{"formula": "Pd at the Σ7 (21-30)[0001] symmetric tilt grain boundary in hcp Ru", "case": "substituting for Ru 2.1 Å from the boundary plane, one solute atom per 0.61 nm²", "xc": "r2SCAN", "remark": "this method missed its lab check", "dopant or impurity segregation energy, bulk Ru substitutional site as zero (negative if trapped) [eV]": -0.25}
{"formula": "Mg at the Ru(0001)/TiN(111) coincidence interface with N-terminated TiN", "case": "substituting on the most compressed Ru site, one solute atom per 1.01 nm², matched at 16:13 surface cells, rotated by 13.9°, TiN strained by 0.3% and 0.3%", "xc": "r2SCAN", "remark": "not checked against measurements; an idealized interface, with no sites tried inside the TiN", "dopant or impurity segregation energy, bulk Ru substitutional site as zero (negative if trapped) [eV]": -1.86}